DFT results

1L AgLaP2Se6 (CuInP2S6 prototype) (nonpolar reference, at the polar phase's lattice) was studied in LDA (remark: not checked against measurements), where its energy relative to the polar form equals 261.23 meV per 10-atom cell.